Computed values

[r2SCAN with HSE06 band edges] ordered In0.125Ga0.875N in Cm, N-on-Ga antisite defect, Wyckoff site 4b, x = 0.34, y = 0.25, z = 0.17, at equilibrium with the host's decomposition phases (remark: further charges may be stable): defect formation energy at the valence band maximum (q = +2) = 4.13 eV, defect formation energy at the valence band maximum (q = +1) = 5.11 eV, defect formation energy at the valence band maximum (q = 0) = 6.28 eV, defect formation energy at the valence band maximum (q = -1) = 8.36 eV, defect formation energy at the valence band maximum (q = -2) = 11.79 eV
[DFT (r2SCAN)] TaVO5 in P4/n, (100) surface, outermost layer O, subsurface O and TaVO: height of occupied surface states above the valence-band maximum (VBM) = 0.47 eV, mean tensile surface stress (τ_11 + τ_22)/2 = 0.9 N/m
[DFT (r2SCAN)] hexagonal GaN, P at the N position next to the Be interstitial (remark: the host may rearrange around P_N–Be_i(0)): metastable (1+/0) level relative to the valence band maximum = 2.37 eV
[DFT (r2SCAN)] Fe2Co2Ge in R-3m, (0001) surface, ending in half a plane of Ge over Co: local magnetic moment of the topmost Co atoms = 1.97 Bohr magnetons, local magnetic moment of the topmost Fe atoms = 2.82 Bohr magnetons
[r2SCAN with HSE06 band edges] TbHo3S6 in P21/m, Ho vacancy, site 2e, (x, y, z) = (0.16, 0.25, 0.58), μ limit with the lowest defect E_form: defect formation energy at mid-gap = 2.12 eV
[hybrid DFT (HSE06)] AgInTe0.75S1.25 in I-42d, chemically disordered alloy: calculated bandgap = 1.13 eV
[DFT (r2SCAN)] Ca2Ta2O7 in C2/m, (021) surface, outermost layer O, subsurface O: E_surf = 0.88 J m-2
[r2SCAN+rVV10 with HSE06 band edges] CsErZnSe3 in Cmcm, Mg at the Er position (remark: further charges may be stable): luminescence band width at 300 K for capture of an electron by the defect with charge 0 = 0.52 eV
[DFT (r2SCAN)] CaB4O7 in Pmn21, (110) surface, ending in BO over 2 O, from the bulk band edges: EA = 0.13 eV
[r2SCAN with HSE06 band edges] rhombohedral BaTiO3, Al at the Ti position: unpaired-electron count n_unp at a net charge of +1 = 0.00, unpaired-electron count n_unp at a net charge of 0 = 1, unpaired-electron count n_unp at a net charge of -1 = 0.00
[DFT (r2SCAN)] Nb4VS8 in P63/mmc, (10-11) surface, outermost layer 2 S, subsurface V, 2 S, 2 S and 4 Nb and, on the other side, outermost layer 2 S, subsurface 4 Nb: averaged surface energy E_surf = 1.27 J m-2, tensile surface stress averaged over both faces and all in-plane directions = 0.6 N/m
[hybrid DFT (HSE06)] beta-Si3N4, Si vacancy next to the O interstitial (remark: v_Si–O_i can rearrange into a lower defect; v_Si can rearrange into a lower defect): E_bind for (V_{Si}–O_{i})^{•••} from V_{Si}^{×} + O_{i}^{•} + 2 h⁺ (positive = bound) = 4.51 eV, E_bind for (V_{Si}–O_{i})′′′ from V_{Si}′′ + O_{i}′ (positive = bound) = 1.05 eV
[r2SCAN+rVV10 with HSE06 band edges] Ga4SnSb2Se in I-42m, Sb vacancy, defect formation energy minimized over growth conditions: defect formation energy at the valence band maximum (q = +1) = 2.27 eV, defect formation energy at the valence band maximum (q = 0) = 2.23 eV, defect formation energy at the valence band maximum (q = -1) = 2.25 eV, defect formation energy at the valence band maximum (q = -2) = 2.86 eV, defect formation energy at the valence band maximum (q = -3) = 3.52 eV
[DFT (r2SCAN)] Sr6YRh(BO3)6 in R-3, (31-42) surface, outermost layer Sr (out of Sr2BO), subsurface O, a half layer of O, a half layer of O, SrBO (out of Sr2BO) and SrB2O3, from the bulk band edges: ionization potential = 4.84 eV
[hybrid DFT (HSE06)] Bi2GeTe4 in R-3m, Te vacancy, Wyckoff 6c, x = 0, y = 0, z = 0.13: (2+/2-) level relative to the valence band maximum = 0.62 eV, (2+/2-) level's depth below the conduction band minimum = 0.38 eV
[hybrid DFT (HSE06)] SrCaMo2O8 in I-4m2, (100) surface, ending in 2 O over SrCaMo2O4, from the bulk band edges: ionization potential = 8.82 eV
[DFT (r2SCAN)] CuNbO3 in P21/c, (010) surface, ending in 2 O over O, from the bulk band edges: EA = 4.67 eV
[DFT (r2SCAN)] zinc blende BAs, C interstitial migration, q = 0, unpaired electrons: 2 (remark: If the spin changes on the way, to 0 unpaired electrons, the barrier in r2SCAN could be as low as 0.84 eV; If the spin changes on the way, to 0 unpaired electrons, the barrier in HSE06 could be as low as 0.78 eV; this method missed its lab check): energy barrier for migration in three dimensions = 1.03 eV
[DFT (r2SCAN)] bixbyite In2O3, Na interstitial migration, q = +1 (remark: this method missed its lab check): energy barrier for migration in three dimensions = 1.23 eV
[hybrid DFT (HSE06)] Sr2(NO3)(OH)3 in P-62m, Pm at the Sr position (remark: further charges may be stable; 4f levels left out): (1+/0) level relative to the valence band maximum = 4.09 eV, (1+/0) level's depth below the conduction band minimum = 0.66 eV
[DFT (r2SCAN)] Ba3InRu2O9 in P63/mmc, neutral Ba vacancy, site 4f at 1/3 2/3 0.09, Ba-rich: formation enthalpy = 6.58 eV
[DFT (r2SCAN)] LiCaSb in Pnma, (100) surface, ending in Ca over Li: E_surf = 0.77 J m-2
[hybrid DFT (HSE06)] zircon (ZrSiO4), F at the O position next to Y at the Zr position (remark: the host may rearrange around F_O–Y_Zr(-2)): total magnetic moment in charge state -2 = 0 Bohr magnetons
[DFT (r2SCAN)] EuSi2O2N2 in P1: enthalpy of formation = -2.29 eV atom⁻¹